Computed values

compound; case; functional; remark; shortest bond length Ti-O [Å]; longest bond length Ti-O [Å]; bond length Ti-O (to the adsorbate) [Å]
hydroxylated anatase TiO2 (001) facet with 4.7 singly coordinated OH groups per nm²; "surface Ti atom (bonded to 5 O, and to O of the adsorbate; 1.6 Å below the adsorbate-free surface's top heavy atom) beside the adsorbed product of the step O-Ti(NMe2)3* + O3 → O-Ti(NMe2)2(NMeCH2-OOOH)* (earlier: Ti(NMe2)4 binds at O-H and loses NMe2 as HNMe2), coverage 0.78 × 10¹⁴ cm⁻²"; r²SCAN+rVV10; "the real surface's full reconstruction is left out; the product may have lower forms"; 1.84; 1.97; 2.34